First-principles data

| compound | case | method | remark | result |
|---|---|---|---|---|
| Ni2Si thermal ALD recipe (first pulse: Ni(CH2CHCH2)2, second pulse: SiH3N(CH3)2, substrate: Ni-terminated δ-Ni2Si(100), axis convention: b < a < c) | doses: 10 Pa for 2 s then 100 Pa for 10 s, with 5 s purges | a mean-field microkinetic model on optB88-vdW//rev-vdW-DF2 (worse than guessing on published processes) | this model missed its lab check; growth from the precursor alone may be false; the precursor already loosens a ligand as it lands; the model has no sink for the precursor's carbon, so any that stays limits growth; saturation is unsure, as dense layers rebuild the surface; unlimited, CVD-like growth from an endless supply of gas, off the film's composition, with solid C favoured; the amount may depend on the film's assumed reach | net growth per cycle (GPC) of Ni at 300 °C 1200 atoms/nm²; net growth per cycle (GPC) of Si at 300 °C 2500 atoms/nm² |
| thermal NiSi2 ALD with allylcyclopentadienylnickel pulsed before the co-reactant SiH4 on silicon-terminated NiSi2(111) | doses: 10 Pa for 2 s then 100 Pa for 10 s, with 5 s purges | a mean-field microkinetic model on rev-vdW-DF2 (worse than guessing on published processes) | this model missed its lab check; growth from the precursor alone may be false; the model has no sink for the precursor's carbon, so any that stays limits growth; no growth of NiSi2, with solid C favoured; that may be false, as this functional puts deposition too far uphill; not yet steady | net growth per cycle (GPC) of Ni at 100 °C 0.011 atoms/nm²; net growth per cycle (GPC) of Si at 100 °C 0.00 atoms/nm² |
| thermal ALD of NiSi on Ni/Si-terminated NiSi(111) from Ni(CH2CHCH2)Cp, then SiCl4, then H2 | doses: 10 Pa for 2 s then 100 Pa for 10 s then 100 Pa for 10 s, with 5 s purges | a mean-field microkinetic model on r2SCAN+rVV10//rev-vdW-DF2 (worse than guessing on published processes) | this model missed its lab check; the model has no sink for the precursor's carbon, so any that stays limits growth; no growth of NiSi, with solid C favoured; that may be false, as this functional puts deposition too far uphill; not yet steady | net growth per cycle (GPC) of Ni at 100 °C 0.00 atoms/nm²; net growth per cycle (GPC) of Si at 100 °C 0.00 atoms/nm²; net growth per cycle (GPC) of Ni at 300 °C 0.019 atoms/nm²; net growth per cycle (GPC) of Si at 300 °C 0.00 atoms/nm²; net growth per cycle (GPC) of Ni at 400 °C 0.12 atoms/nm²; net growth per cycle (GPC) of Si at 400 °C 0.00 atoms/nm² |